Calculated properties

In<sub>2</sub>NP in P3m1, (11-20) face, thickness t = 5.8 Å
functional: PBE
mean distance to the closest neighbouring atom: 2.236 Å
z<sub>max</sub> − z<sub>min</sub> of the slab's atomic positions: 4.719 Å
closest atom–atom distance: 2.088 Å

TiMoSi2 in Imm2, (100) surface, 7.7 Å film
functional: LDA
electronic density of states near the Fermi level (within about 0.2 eV): 0.598 states/eV per atom

Cu<sub>2</sub>Al<sub>3</sub> in P-3m1, (10-10) face, thickness t = 7.2 Å
functional: PBE
electronic density of states near the Fermi level (within about 0.2 eV): 0.405 states/eV per atom

In<sub>4</sub>Al<sub>2</sub>B<sub>2</sub>Sb<sub>3</sub>As<sub>5</sub> in Amm2
functional: PBEsol
average volume per atom: 25.3 Å³/atom

Sc<sub>2</sub>InAlN<sub>4</sub> in P2/m, indium-site lead (PbIn), 1/4 substitution
functional: PBE
lattice parameter a: 5.433 Å
lattice parameter b: 3.200 Å
length of lattice vector c: 5.541 Å
⟨d⟩ from the doped site to its 6 NNs: 2.343 Å
change in average atomic volume: 1.732 %

ordered Ge<sub>0.625</sub>Si<sub>0.375</sub> in P3m1, germanium-site antimony (SbGe) (site 4 of 5), 1/20 substitution
functional: PBEsol
theoretical maximum gap around the Fermi energy: 0.225 eV
theoretical highest occupied to lowest unoccupied eigenvalue gap: 0.000 eV

RuNiGe<sub>2</sub> in Pmc2<sub>1</sub>, (010) face, thickness t = 6.2 Å
functional: MACE-MPA-0 (machine-learned potential)
specific surface energy: 2.11 J/m²

Hf<sub>2</sub>TaNbC<sub>4</sub> in P2/m, neutral tantalum-on-niobium antisite (TaNb), relative to the pure elements, supercell of 32 atoms
functional: PBE
defect formation enthalpy ΔH<sub>f</sub>: -0.16 eV

wurtzite AlN, (10-10) face, thickness t = 5.4 Å
functional: LDA
mean distance to the closest neighbouring atom: 1.785 Å
z<sub>max</sub> − z<sub>min</sub> of the slab's atomic positions: 3.470 Å
closest atom–atom distance: 1.763 Å

Cs<sub>2</sub>LiSbBr<sub>6</sub> in Amm2
functional: PET-OMat-S (machine-learned potential)
E<sub>form</sub>: -1.40 eV atom⁻¹

GeSi<sub>5</sub> in Pm
functional: GFN1-xTB (tight binding)
theoretical maximum gap around the Fermi energy: 0.255 eV
theoretical highest occupied to lowest unoccupied eigenvalue gap: 0.255 eV

TiVO<sub>4</sub> in P-42<sub>1</sub>m, (100) face, thickness t = 6.8 Å
functional: WC
remark: doubtful: it includes the strain energy of another functional's geometry
specific surface energy: 0.90 J/m²

β-Li<sub>3</sub>PO<sub>4</sub> in Pmn2<sub>1</sub>, neutral phosphorus monovacancy (VP), 32-site supercell
functional: LDA
net spin magnetic moment per cell: 5 μ_B
maximum local spin moment: 1.281 μ_B

K<sub>2</sub>PtS<sub>2</sub> in C2/m, platinum-site copper (CuPt), 1/7 substitution
functional: PBE
remark: doubtful: it includes the strain energy of another functional's geometry
substitution energy: 1.06 eV

ordered W<sub>0.5</sub>Mo<sub>0.5</sub> in P4/mmm, neutral molybdenum-on-tungsten antisite (MoW), biaxially strained by +0.75% in the (001) plane, supercell of 32 atoms, tungsten-rich
functional: LDA
remark: doubtful: it includes the strain energy of another functional's geometry
defect formation enthalpy ΔH<sub>f</sub>: -0.02 eV

ordered Cd<sub>0.5</sub>Zn<sub>0.5</sub>O in P3m1, (11-20) face, thickness t = 16.8 Å
functional: PBEsol
IP: 5.65 eV